{"formula": "β-W", "xc": "r²SCAN+SOC", "density of states within about 0.2 eV of the Fermi energy [states/eV per atom]": 0.329}
{"formula": "Hf3V2C3N2", "sg": "I4/mmm", "xc": "vdW-DF3-opt1", "density of states within about 0.2 eV of the Fermi energy [states/eV per atom]": 0.489}